First-principles data

[r²SCAN] CoSn2 in I4/mcm, (110) surface, ending in half a plane of Sn over Sn: surface energy γ = 0.74 J/m²
[r²SCAN+rVV10] triclinic C₄H₈Li₂O₈ in P-1, triclinic, self-localized hole: energy gain upon self-trapping = 1.21 eV, Et − Ev = 3.02 eV, energy cost of the lattice distortion = 1.81 eV